Simulation summary

hcp Ag (P63/mmc) | PBEsol+D3(BJ) | average DOS within approximately ±0.2 eV of the Fermi level: 0.282 states/eV per atom | average electron speed at the Fermi level: 13.03 10⁵ m/s
WCrO6 (P4/mmm), -3% biaxial strain in the (001) plane | GGA-PBE | magnetic moment per atom: 0.0 μ_B/atom
ordered In0.75Ga0.25Se (P3m1) | PBE+D3(BJ) | orientationally averaged effective hole mass (harmonic average): 0.124 m_e | Hill shear modulus: 14.96 GPa | Hill-averaged Young's modulus: 37.94 GPa | second-order elastic constant C11: 67.24 GPa | second-order elastic constant C12: 20.90 GPa
wurtzite InN, +1.5% uniaxial strain along [1-100], other dimensions held | LDA | strain energy per atom: 2.459 meV per atom | uniaxial stress (+ tensile, − compressive): 3.333 GPa